Computed values

Q: What does HSE06 give for Li3Al2GaS6 in Cm?
A: The formation enthalpy is -1.19 eV per atom.

Task: estimate the PBEsol+DMFT result for La3 N3 Ni2 Sb2 in No. 139.
Answer: largest paramagnetic-state d-shell local moment at long times 0.010 μB, maximum equal-time d-shell moment 0.640 μB and mass enhancement m*/m 1.011

Task: estimate the PBEsol result for Cu2 La3 Ni7 in No. 12 (remark: doubtful: it relaxed to a cell whose proportions differ from the given one's by over 8%).
Answer: second-order elastic constant C33 200.1 GPa, second-order elastic constant C44 35.54 GPa, polycrystalline Poisson's ratio ν (Hill average) 0.357, polycrystalline longitudinal elastic wave velocity vl 4.518 km/s, vt (polycrystal) 2.128 km/s and θD from the mean sound velocity 289.6 K

Q: What does PBEsol+DMFT give for a (100)-oriented O5 Ru1 W1 surface in No. 51 (slab thickness = 3.8 Å)?
A: The largest paramagnetic-state d-shell local moment at long times is 0.460 μB, the maximum equal-time d-shell moment is 1.627 μB and the mass enhancement m*/m is 1.373.

Task: estimate the HSE06 result for a (010)-oriented Ni1 Pd2 Te2 surface in No. 72 (slab thickness = 22.5 Å).
Answer: work function φ 4.71 eV

Task: estimate the r2SCAN result for Fe4Co5 in I4/mmm.
Answer: a 8.503 Å, lattice parameter c 2.823 Å, density ρ 8.430 g/cc, mean nearest-neighbor separation 2.442 Å and minimum interatomic distance 2.436 Å

Q: What does r2SCAN+SOC give for Bi-site Sb (Sb_Bi) (next to 6 Cu) in Au1 Bi2 Cu5 Sn4 in No. 156 (substituted fraction x = 1/6) (remark: doubtful: it includes the strain energy of another functional's geometry)?
A: The energy of substitution is -0.39 eV.

Task: estimate the r2SCAN result for N-site B (B_N) (next to 6 Ta) in C1 N2 Nb1 Ta2 in No. 156 (substituted fraction x = 1/8).
Answer: electronic DOS in a window of about ±0.4 eV centered on the Fermi energy 0.496 states/eV per atom